Crystal & Space group & Method & Energy of formation [eV/atom] & expt. \\
\hline
Si$_2$B$_2$O$_7$ & #8 & HSE06 & -2.71 & - \\
BaRuSi & #129 & PBE & -0.56 & - \\
BaPbUO$_6$ & #129 & r2SCAN & -2.54 & - \\
Ag$_2$PtBr$_5$ & #2 & r²SCAN+rVV10 & -0.37 & - \\
Fe$_7$GaN$_2$ & #225 & r2SCAN & -0.06 & - \\
CaIn$_2$Te$_4$ & #97 & r2SCAN & -0.80 & - \\
Co$_{12}$Pt$_3$In & #229 & r2SCAN & 0.00 & - \\
CsP & #19 & r²SCAN+rVV10 & -0.57 & - \\
SnMo$_3$Se$_3$ & #176 & r2SCAN & -0.33 & - \\
Fe$_2$Co$_2$Ga & #166 & r2SCAN & -0.18 & - \\
Ag$_2$CuO$_2$ & #71 & r2SCAN & -0.36 & - \\
Ce$_2$NiN$_3$ & #71 & r2SCAN & -1.31 & - \\
stannite Cu$_2$CdSiTe$_4$ & - & r²SCAN+rVV10 & -0.20 & - \\
alpha-Ga2O3 & R-3c & PBE & -1.79 & Ga2O3 (C2/m): formation enthalpy -1089 kJ/mol (298.15 K) \\
NaRu2As2 & I4/mmm & r2SCAN & -0.42 & - \\
RuBr$_2$Cl$_2$ & #65 & r²SCAN+rVV10 & -0.59 & - \\